- TlNi3ScHf3Te8 (space group No. 156), temperature: 300: HSE06 lattice thermal conductivity along the most conductive direction at room temperature from the Boltzmann transport equation with HSE06 1.02 W/(m K), orientation-averaged phonon thermal conductivity at room temperature excluding phonon-isotope scattering (BTE with the HSE06 hybrid functional) 0.72 W/(m K), relative weight of the four-phonon channel in the scattering of phonons that carry heat, from HSE06-based Boltzmann transport at room temperature 19.7 %, mean free path above which phonons carry half of the heat at room temperature (Boltzmann transport, HSE06) 21.9 nm, HSE06 lattice thermal conductivity in the a direction at room temperature from the phonon BTE 1.02 W/(m K), lattice thermal conductivity κb at room temperature from HSE06 BTE calculations 1.02 W/(m K)
- Cs2AgNbTe4 (space group No. 70), temperature: 300: HSE06 lattice thermal conductivity along the most conductive direction at room temperature from the Boltzmann transport equation with HSE06 0.36 W/(m K), orientation-averaged phonon thermal conductivity at room temperature excluding phonon-isotope scattering (BTE with the HSE06 hybrid functional) 0.23 W/(m K), relative weight of the four-phonon channel in the scattering of phonons that carry heat, from HSE06-based Boltzmann transport at room temperature 25.6 %, mean free path above which phonons carry half of the heat at room temperature (Boltzmann transport, HSE06) 4.1 nm, HSE06 lattice thermal conductivity in the a direction at room temperature from the phonon BTE 0.36 W/(m K), lattice thermal conductivity κb at room temperature from HSE06 BTE calculations 0.17 W/(m K)